alpha-Al2O3 [R-3c], C on Al's site next to Ge on Al's site, charge +1, spin 1/2, about C3 symmetry, nucleus: Al with 6 O at 1.84 to 1.97 Å, 2.84 Å from the atom with the most spin, mean of 3 alike
functional: DFT-HSE06
aluminum-27 nuclear quadrupole coupling eQV_zz/h: 5.64 MHz
EFG asymmetry parameter η: 0.43
atomic spin population (Voronoi partitioning): 0.001 electrons

AlN (aluminium nitride), vacancy-Sc pair (V_Al–Sc_Al), charge 0, spin 3/2, about Cs symmetry, nucleus: Al with 4 N at 1.87 to 1.89 Å, 1.87 Å from the atom with the most spin, mean of 2 alike, the higher in isotropic coupling's size of 2 such
functional: DFT-HSE06
remark: the sign means little, as η is near 1
aluminum-27 nuclear quadrupole coupling eQV_zz/h: 2.67 MHz
EFG asymmetry parameter η: 0.96